Simulation summary

1. amorphous As27Se73: r2SCAN+rVV10 (remark: a learned potential made the glass) ρ 4.368 g/cm3, tensile modulus 13.642 GPa, mean coordination 2.273, mean nearest-neighbour bond distance 2.408 angstrom, formation energy E$_f$ 0.007 eV atom⁻¹